Simulation summary

When perovskite SrTiO3 with 4 Ca for Sr in 8 formula units (one quasi-random cell, (111) film at +2% biaxial strain, space group P1) is calculated with r2SCAN+rVV10 (remark: not checked against measurements), the O character of the VBM is 0.98, the Ti contribution to the conduction band minimum is 0.92 and the O contribution to the conduction band minimum is 0.05.
When the reaction NH3* + Br* → NH2* + HBr* on W(110) is calculated with optB88-vdW//rev-vdW-DF2 (remark: not checked against measurements), the Δ_rE for separately adsorbed species is 1.60 eV.
We ran ωB97M-V with measured sublimation enthalpies and rev-vdW-DF2's formation energy of the solid on the reaction Ni(CH2CHCH2)Cp(g) + 3/2 Si2H6(g) → NiSi2(s) + CpH(g) + SiH3CH2CHCH2(g) + 5/2 H2(g) (remark: this method missed its lab check) and found that its Δ_rH(298 K) is -3.05 eV.
We ran r2SCAN+rVV10 on the band of the umbrella of CH3 bonded to N (4 modes per cell) at the reacting site after the step O-SiMe3* + ZrCp(NMe2)3 → O-Zr(C5H5)(NMe2)2* + SiMe3(NMe2) (earlier: SiMe3(NMe2) binds at O-H and loses NMe2 as HNMe2) on α-cristobalite SiO2(101) with 4.9 single silanols per nm² (1.6 nm² cell) (remark: not checked against measurements; the product may have lower forms) and found that its absolute IR intensity A per cell (E-field perpendicular to the surface) is 0.5 km/mol.
We ran PBE0-D4//rev-vdW-DF2 on solid Co(C7H9N)2(hfac)2 (C7H9N has SMILES CCc1ccncc1) (molecular solid, space group P21/c, 2 f.u. per primitive cell, ordered approximation to the disordered crystal) (remark: the same calculation in rev-vdW-DF2 missed its lab check on differences between like compounds) and found that its E_sub (no ZPE or thermal corrections) is 143.0 kJ mol⁻¹, its enthalpy of sublimation at 298 K, estimated as the static sublimation energy minus 2RT is 138.1 kJ mol⁻¹ and its D4 dispersion contribution to the static sublimation energy is 162.0 kJ mol⁻¹.
When a vacuum-separated Hf₀.₅Zr₀.₅O₂ (100) slab containing 8 cation planes and constructed from the tetragonal structure (space group P42/nmc) (indexed with a = 3.6 Å, b = 3.6 Å, c = 5.2 Å, alternating Hf/Zr layers, coverage of 1 HCl per 37 Å² surface cell on each side) is calculated with r2SCAN+rVV10 (remark: not checked against measurements; the bare film is only metastable; sensitive to the arrangement of H), the change in ionization potential relative to the bare film (from the bulk VBM, averaged over both surfaces) is 0.93 eV.
When a C atom (bonded to H, 2 C and Co; one of 5 alike) of intact adsorbed CoCp(CO)2 on Ru(0001) (clean surface) (adsorbate coverage of 0.99 per nm²) is calculated with r2SCAN ΔSCF on r2SCAN+rVV10 geometries (remark: not checked against measurements; at best metastable, as a reacted form is lower), the initial-state part of the C 1s shift (relative to C bonded to H, 2 C and Co in gaseous CoCp(CO)2, after adding the adsorbate-free surface's work function) is 0.96 eV.
We ran DD-PBE0 on HSE06 geometries on the Ti-Be pair (TiAl–BeAl) in wurtzite AlN [P6₃mc, #186] (charge -1, spin 1/2, about Cs symmetry, nucleus: Ti with 5 N at 1.91 to 2.74 Å, part of the defect and with the most spin) (remark: not checked against measurements) and found that its ⁴⁷Ti quadrupolar coupling constant is 31.1 MHz.
When a C atom (bonded to H, 2 C and Zr; one of 5 alike) of intact adsorbed ZrCp(NMe2)3 on bare monoclinic HfO2(-111) (coverage 0.76 per nm²) is calculated with r2SCAN ΔSCF on r2SCAN+rVV10 geometries (remark: its lab check passed, but had no case like this), the C 1s BE (vs. E_vac of the adsorbate-free surface, one-point calibration to experiment) is 289.76 eV.
We ran r2SCAN+rVV10 on the reaction O-H* + GaMe3 → O-GaMe2* + CH4 (first ligand exchange) on α-Al₂O₃(0001) hydroxylated to 5.1 terminal OH/nm² and 5.1 bridging OH/nm² (cell area 1.37 nm²) and found that its vacuum-referenced highest occupied level of the reacted slab once any volatile product has desorbed is -6.56 eV, its lowest unoccupied orbital energy of the slab on the vacuum scale after the step, once any gaseous product has left is -1.44 eV and its net change over the step in the simulation cell's out-of-plane dipole (positive outwards, initial surface to final surface, any gas-phase product removed) is 0.70 e Å.
We ran DD-PBE0 on HSE06 geometries on the N-Mg pair (NO–MgIn) in c-In₂O₃ (charge +1, spin 1/2, on the In site with 6 O at a mean 2.19 Å, about C1 symmetry, nucleus: O with 1 Mg at 2.03 Å and 3 In at 2.13 to 2.23 Å, 3.16 Å from the atom with the most spin) and found that its a_iso(¹⁷O) is -6.26 MHz, its anisotropic part b of the ¹⁷O hyperfine interaction (A∥ = a_iso + 2b) is -3.41 MHz, its nuclear quadrupole coupling constant of ¹⁷O is 3.43 MHz and its net spin within the atom's Voronoi cell is 0.020 electrons.
When the recoil ejection of SiHO from the surface of Si₀.₅Ge₀.₅(100) (2×1), H-capped on every dimer atom, with 0.8 nm⁻² of extra O added (kick along the outward normal to the group SiHO as a whole with ligands that it shared with its neighbours, which has 1 Si-Si, 1 Si-Ge and 1 O-Si bonds to the surface and whose Si lies 1.38 Å below the highest atom, 1.22 nm² cell at 0 K) is calculated with DFT (r2SCAN), the length of its Si-Si bond to the surface (before the kick) is 2.34 Å, the pre-kick Si-Ge surface-attachment bond length is 2.45 Å, the pre-kick O-Si surface-attachment bond length is 1.65 Å, the pre-kick Si-H bond length in the group is 1.49 Å, the pre-kick Si-O bond length in the group is 1.65 Å and the net charge of the group from Bader analysis before the impulse is -0.72 e.